{"compound": "(001) BaAuGa2 surface", "space_group": "Cmcm, no. 63", "system": "film thickness 10.8 Å", "method": "HSE06", "remark": "doubtful: it includes the strain energy of another functional's geometry", "γ_surf [J/m²]": 0.72}